DFT results

HSE06 predicts that Hf3Ti3CN2 (P31m) (remark: doubtful: it includes the strain energy of another functional's geometry) has an E_form of -1.10 eV/atom.
MACE-MPA-0 (machine-learned potential) predicts that CsRbAuBr₄ (Pmmm) has an E_form of -1.26 eV/atom.
r²SCAN predicts that HfPtMn (I4mm) has an E_form of -0.70 eV/atom.
MS1 predicts that HfNbIr₆ (Fm3̄m) (remark: doubtful: it includes the strain energy of another functional's geometry) has an E_form of -0.74 eV/atom.
PET-OMat-S (machine-learned potential) predicts that Ge₂Se₅ (C2/m) has an E_form of -0.07 eV/atom.
r²SCAN predicts that K₂Ge₂Br₄ICl (Pm) has an E_form of -1.26 eV/atom.
vdW-DF-cx gives In₅N₂Sb₃ (Imm2) (remark: doubtful: it includes the strain energy of another functional's geometry) an E_form of 0.04 eV/atom.
r²SCAN gives TaVCo6 (Pmm2) (remark: doubtful) an E_form of -0.05 eV/atom.
MACE-MPA-0 (machine-learned potential) predicts that Sn9Si2C (P3m1) has an E_form of 0.33 eV/atom.
r²SCAN gives Mo₂SnC (R3m) an E_form of 0.04 eV/atom.
PBEsol gives BaAu₂As₂ (P2₁/m) an E_form of -0.59 eV/atom.
r²SCAN predicts that TiCo₄Pt (F4̄3m) (remark: doubtful) has an E_form of -0.31 eV/atom.
HSE06 gives NbVInC (P3̄m1) an E_form of -0.51 eV/atom.
r²SCAN gives Ta₂InSe₂S₂ (Cm) an E_form of -0.97 eV/atom.
PET-OMat-S (machine-learned potential) gives Cd₂Mg₅S₇ (R3m) an E_form of -1.20 eV/atom.
PBEsol gives Ag3InSnBi (R3) an E_form of 0.05 eV/atom.
r²SCAN predicts that InAl₃SbAs₃ (P3m1) has an E_form of -0.45 eV/atom.
r²SCAN gives ZrV₂NiSi₂ (R3̄m) an E_form of -0.13 eV/atom.
OFR2 gives Sc₄Al₂O (I4/mmm) (remark: doubtful: it includes the strain energy of another functional's geometry) an E_form of -1.10 eV/atom.
r2SCAN+D3(BJ) gives AsS₂ (P3̄m1) an E_form of -0.04 eV/atom.
PBEsol predicts that Mg₃Zn₃P₄ (P4̄3m) has an E_form of -0.25 eV/atom.
MACE-MPA-0 (machine-learned potential) gives GeSiC₂ (R3m) (remark: doubtful: it includes the strain energy of another functional's geometry) an E_form of 0.62 eV/atom.
WC predicts that HfCrPd₆ (P4/mmm) (remark: doubtful: it includes the strain energy of another functional's geometry) has an E_form of -0.48 eV/atom.
PBEsol predicts that NaBiZr₂O₆ (C2/m) has an E_form of -2.52 eV/atom.
MACE-MPA-0+D3(BJ) (machine-learned potential) predicts that CuAgGa₂S₃Te (Cm) has an E_form of -0.46 eV/atom.
r²SCAN predicts that Co₂MnAl₄ (I4mm) (remark: not the ground state; doubtful) has an E_form of -0.12 eV/atom.
RPA@r2SCAN gives LiNbIrAl (F4̄3m) (remark: doubtful: it includes the strain energy of another functional's geometry) an E_form of -0.69 eV/atom.
HSE06 gives TaNbWMo (P4̄3m) (remark: doubtful: it includes the strain energy of another functional's geometry) an E_form of -0.12 eV/atom.
rev-vdW-DF2 predicts that germanium ditelluride (P6₃mc) has an E_form of 0.04 eV/atom.
PBEsol gives B₂Al₅As₄Bi₃ (R3m) an E_form of 0.16 eV/atom.
optB88-vdW predicts that AuAg (P2₁/m) (remark: doubtful: it includes the strain energy of another functional's geometry) has an E_form of -0.04 eV/atom. When Ag0.5Au0.5 (alloy, Fm-3m) is measured, the formation enthalpy is -0.95 kcal/mol, or -0.0412 eV/atom (solid solution).
HSE06 predicts that ScTiCo₂ (P4/mmm) (remark: doubtful: it includes the strain energy of another functional's geometry) has an E_form of -0.50 eV/atom.